Calculations on the point defect V_O in Ge2O6Zr (C2/c) (8f site at (0.13, 0.49, 0.95)) with DD-RSH-CAM yield a (2+/0) level relative to the valence band maximum of 4.69 eV, a (2+/0) level's depth below the conduction band minimum of 3.51 eV, a (0/2-) level relative to the valence band maximum of 6.93 eV and a (0/2-) level's depth below the conduction band minimum of 1.27 eV.
With r2SCAN+rVV10 with HSE06 band edges, we obtain for vanadium replacing Cd in Cd4SeTe3 (P-43m) a PL FWHM (300 K, hole capture, initial charge 0) of 0.28 eV.
Calculations on a (201) slab of P2S6Zr (P42/m) (S termination above S, from the bulk band edges) with HSE06 hybrid DFT yield a CBM depth below vacuum of 4.16 eV.
With HSE06 hybrid DFT, we obtain for N on O's site in InNbO4 (P2/c) (site 4g at 0.29 0.4 0.06) an emission FWHM at 300 K for electron capture in charge state 0 of 0.73 eV.
With r2SCAN meta-GGA, we obtain for a random alloy of ZnSi0.5Ge0.5N2 (Pna21) an enthalpy of mixing of 6.9 meV/atom, a regular-solution interaction parameter of 0.110 eV per shared site, a ρ of 5.53 g/cm³ and a volume in excess of the Vegard's law prediction of 0.0 %.
Calculations on the neutral point defect V_O in orthorhombic lanthanum indate (Pnma) (Wyckoff position 8d at (0.2, 0.56, 0.7), in the O-rich limit) with r2SCAN meta-GGA yield a formation enthalpy of 4.96 eV.
With r2SCAN meta-GGA, we obtain for a (100) slab of fluor-topaz (Al2F2O4Si) (a half-occupied layer of O2F4 termination above 2 Al, from the bulk band edges) an ionization potential (IP) of 10.56 eV.
Calculations on a (001) slab of C3H8Cl5N2NaO2Os (P-1) (H termination above C, H, a half-occupied layer of C, a half-occupied layer of H, a half-occupied layer of C, N, N and H, from the bulk band edges) with r2SCAN+rVV10 yield a CBM depth below vacuum of 3.59 eV.
Calculations on F migration by the vacancy mechanism in ZnO (wurtzite, on O's site, paired with a vacancy of O, charge +1) with r2SCAN meta-GGA (remark: this method missed its lab check) yield a migration energy within the (0 0 1) plane of 2.32 eV.
Calculations on the point defect In_Cd in Cd4Se3Te (R3m) (Wyckoff site 3a, x = 0, y = 0, z = 0) with HSE06 hybrid DFT yield a (1+/0) level relative to the valence band maximum of 0.90 eV and a (1+/0) level's depth below the conduction band minimum of 0.01 eV.
With r2SCAN meta-GGA, we obtain for an excess electron self-trapped as a small polaron in Au2F8Mg (P21/c) an E_ST of 0.97 eV, an energy level below the conduction band minimum of 2.06 eV, a lattice deformation energy of 1.09 eV and a hopping barrier of 0.43 eV.
Calculations on a (10-1) slab of GeNi2Si (P21/m) (Ge termination above Si) with r2SCAN meta-GGA yield a specific surface energy of 1.66 J m-2.